Relaxed structures from a DFT study of Nb on Zr's site next to interstitial O in ZrO2 (P21/c)

They can include metastable forms, forms that only their symmetry keeps from distorting, and reference structures, such as a clean host or a free molecule. Many lattices were held, and may come from another functional. Learned potentials proposed many of the starting structures, and made any amorphous part.

A supercell with the defect (1 Nb, 97 O and 47 Zr atoms, net moment 1 μB), relaxed in HSE06:
145
Lattice="-4.2917 -10.4497 -5.2508 4.2917 -10.4497 5.2508 -11.1685 5.2249 5.2802" pbc="T T T"
Zr -3.383 -10.214 -3.717
O -4.96 -9.107 -2.731
O -4.498 -11.789 -2.493
O -4.496 -6.556 -2.49
O -2.595 -9.522 -1.857
O -2.607 -14.778 -1.848
O -7.85 -9.669 -1.804
O -2.59 -4.321 -1.841
Zr -6.075 -10.683 -1.508
Zr -6.124 -5.414 -1.498
Zr -3.807 -13.279 -1.108
Zr -9.008 -8.104 -1.138
Zr -3.839 -8.05 -1.089
O -7.065 -7.304 -1.101
O -2.104 -17.39 -0.779
O -7.266 -12.2 -0.792
O -2.101 -12.148 -0.794
O -12.408 -6.942 -0.765
O -2.104 -6.939 -0.78
O -0.216 -19.619 -0.106
O -5.385 -14.401 -0.127
O -0.209 -14.399 -0.137
O -10.545 -9.214 -0.111
O -5.378 -9.205 -0.1
O -0.207 -9.184 -0.145
O -10.506 -3.971 -0.139
O -0.218 -3.973 -0.116
O -5.346 -3.926 -0.117
O -4.943 -11.728 0.136
O -10.084 -6.533 0.147
O -4.871 -6.528 0.165
O -7.408 -5.742 0.151
O -3.04 -13.954 0.748
O -3.028 -8.762 0.783
O -8.226 -8.706 0.76
O -13.322 -3.523 0.806
O -3.032 -3.524 0.797
O -8.244 -3.433 0.859
Zr -6.551 -7.553 1.039
Zr -1.353 -18.04 1.136
Zr -6.512 -12.837 1.104
Zr -1.347 -12.831 1.108
Zr -11.647 -7.61 1.135
Zr -1.339 -7.624 1.094
Zr -11.604 -2.422 1.125
Zr -6.488 -2.397 1.118
Zr -1.331 -2.396 1.11
Zr 0.915 -15.467 1.541
Zr -4.252 -15.418 1.506
Zr -9.404 -10.221 1.532
Zr -4.263 -10.21 1.531
Zr 0.912 -10.239 1.541
Zr -9.235 -5.094 1.505
Zr -4.25 -4.994 1.528
Zr 0.908 -5.015 1.522
Zr -4.242 0.203 1.524
O -2.532 -16.509 1.806
O -7.694 -11.323 1.84
O -7.679 -0.879 1.85
O -2.527 -0.897 1.831
O -2.551 -11.358 1.851
O -12.848 -6.126 1.86
O -2.549 -6.147 1.855
O -7.83 -6.432 2.309
O -5.837 -14.324 2.492
O -0.643 -14.323 2.504
O -10.962 -9.115 2.525
O -0.647 -9.111 2.497
O -5.799 -9.043 2.51
O -10.839 -3.927 2.504
O -5.843 -3.916 2.509
O -0.65 -3.89 2.504
O -5.825 1.344 2.506
O -0.202 -6.57 2.748
O -5.35 -17.01 2.762
O -10.502 -11.785 2.779
O -5.376 -11.77 2.766
O -0.208 -11.787 2.76
O -10.524 -6.585 2.788
O -5.435 -6.472 2.846
O -10.498 -1.37 2.774
O -5.369 -1.372 2.754
O -3.467 -14.659 3.327
O -8.633 -14.776 3.436
O -8.612 -9.492 3.415
O -3.481 -9.541 3.425
O 1.679 -9.542 3.436
O -3.476 -4.322 3.414
O -8.63 0.886 3.443
O -8.479 -4.367 3.454
Zr -6.918 -15.893 3.75
Zr -6.931 -10.65 3.744
Zr -1.773 -10.675 3.735
Zr -1.771 -5.45 3.723
Zr -12.069 -5.442 3.74
Zr -6.929 -0.244 3.742
Zr -12.076 -10.677 3.759
Nb -6.961 -5.559 3.837
Zr -12.068 -0.248 3.756
Zr 0.488 -13.288 4.149
Zr -4.697 -2.866 4.145
Zr -9.821 -13.276 4.188
Zr -4.686 -13.258 4.154
Zr -9.849 -8.059 4.18
Zr -4.68 -8.068 4.161
Zr 0.478 -8.055 4.16
Zr -9.803 -2.868 4.158
Zr -9.818 2.379 4.194
O -8.112 -12.152 4.48
O 2.193 -12.161 4.486
O -2.972 -12.146 4.488
O -2.99 -6.925 4.477
O -8.117 -1.737 4.479
O -8.164 -6.793 4.675
O -1.094 -9.174 5.128
O -6.275 -4.042 5.107
O -6.254 -9.165 5.151
O -10.941 -11.718 5.412
O -5.792 -11.706 5.394
O -0.629 -11.715 5.381
O -10.943 -6.498 5.417
O -5.832 -6.5 5.392
O -0.649 -6.491 5.371
O -10.92 -1.296 5.394
O -5.795 -1.304 5.396
O -10.934 3.953 5.414
O -9.047 -8.75 6.057
O -3.921 -8.73 6.05
O 1.226 -8.717 6.079
O -9.045 -3.548 6.054
O -3.95 -3.509 6.053
O -9.056 1.701 6.07
Zr -2.204 -7.609 6.352
Zr -7.36 -2.397 6.382
Zr -7.361 -7.632 6.456
Zr -5.098 -10.234 6.797
Zr -5.105 -5.005 6.813
O -8.535 -11.375 7.117
O -3.406 -6.128 7.104
O -8.55 -0.922 7.115
O -8.572 -6.156 7.195
O -6.662 -9.127 7.797
O -6.669 -3.882 7.776
O -6.215 -6.576 8.04
Zr -7.783 -5.447 9.037
